Computed values

| formula | symmetry | system | method | remark | result |
|---|---|---|---|---|---|
| GaSb | P4/nmm | - | GGA-PBE | - | electronic DOS in a window of about ±0.4 eV centered on the Fermi energy 0.349 states/eV per atom |
| Li | Im-3m | Ag substituting for Li, 1 in 54 | DFT-LDA | - | electronic DOS in a window of about ±0.4 eV centered on the Fermi energy 0.490 states/eV per atom |
| Sn6La10ICl | P-31m | - | r²SCAN | - | electronic DOS in a window of about ±0.4 eV centered on the Fermi energy 0.762 states/eV per atom; ΔE_mix vs. P63/mcm La5Sn3I and P63/mcm La5Sn3Cl 3.037 meV/atom |
| Co6NbTa | P4/mmm | tungsten-for-tantalum substitution, 1 out of 4 | GGA-PBE | - | electronic DOS in a window of about ±0.4 eV centered on the Fermi energy 1.050 states/eV per atom |
| WNbS2Se2 | P3m1 | - | DFT-LDA | doubtful | electronic DOS in a window of about ±0.4 eV centered on the Fermi energy 0.382 states/eV per atom |
| Hf2S2SeTe | P3m1 | chlorine-for-tellurium substitution, 1 out of 4 | rev-vdW-DF2 | - | electronic DOS in a window of about ±0.4 eV centered on the Fermi energy 0.281 states/eV per atom |
| In6As2SbP3 | Cm | - | revPBE | - | electronic DOS in a window of about ±0.4 eV centered on the Fermi energy 0.421 states/eV per atom |
| Ge5Si2C5 | Pm | - | DFT-LDA | - | electronic DOS in a window of about ±0.4 eV centered on the Fermi energy 0.082 states/eV per atom |